Calculated properties

At the PBEsol level, the band of the Si-H stretch of SiH2 bonded to two O (2 modes per cell) at the reacting site after the step O-H* + O-SiH3* → (O)2SiH2* + H2 (earlier: SiH3(NiPr2) binds at O-H and loses NiPr2 as HNiPr2) on amorphous SiO2 with a surface OH density of 4.1 nm⁻² (1.5 nm² cell) (remark: one small patch, and a learned potential made the glass; the product may have lower forms) shows an average length of the bonds undergoing the stretching vibration of 1.489 angstrom.

According to r2SCAN+rVV10, the band of the Ge-H stretch of GeH2 bonded to two Si (4 modes per cell) at the reacting site before the step H* + H* → H2(g) (with one atom from each of two neighbouring top atoms that aren't dimerised (GeH-H and GeH-H); each site atom also has an outer H) on Si(001)-(2×1) surface covered with adsorbed hydrogen (2.4 nm² cell) has an average length of the bonds undergoing the stretching vibration of 1.535 angstrom and a Cartesian force constant of the bonded pair projected onto the bond axis of 15.2 eV/Å².

At the HSE06-D3(BJ) level, the band of the N-H stretch of hydrogen-bonded NH bonded to two Si (the lower in wavenumber of 2 such; one mode per cell) at the reacting site after the step N-H* + SiMe3Cl → N-SiMe2Cl* + CH4 on β-Si3N4(0001) surface terminated with 6.0 NH2 and 6.0 NH per nm² (1.5 nm² cell) (remark: the product may have lower forms) shows an average length of the bonds undergoing the stretching vibration of 1.029 angstrom.